crystal & symmetry & case & theory & electron band mass [m_0] & experimental value \\
\hline
CdMg₂O₆Zn₃ & #146 & - & DFT-PBEsol & 0.20 & - \\
ZrSiC2 & R3m & - & LAK & 0.49 & - \\
Li₄O₆TiZr & #5 & - & DFT-PBEsol & 0.99 & - \\
CdIn₂S₄ & #40 & - & DFT (r2SCAN) & 0.22 & CdIn2S4 (Fd-3m): electron mass 0.3 m_e (density-of-states, Seebeck effect) \\
HfTiGe2O8 & Immm & - & PBE+U & 0.43 & - \\
LuO₃Y & #12 & - & DFT (r2SCAN) & 0.82 & - \\
HfO₃Zn & #161 & - & DFT-PBEsol & 0.39 & - \\
O₉Sr₃Ti₂Zr & #65 & - & DFT (r2SCAN) & 0.67 & - \\
BiO₈Si₂Ta & #119 & - & DFT-PBE & 1.26 & - \\
S₂Se₄Sn₃ & #8 & - & DFT (LDA) & 0.28 & - \\
S₂W & #194 & 2D form, 1 ML & rev-vdW-DF2 & 0.31 & - \\
BiCa₄OSb & #63 & - & DFT-PBE & 0.22 & - \\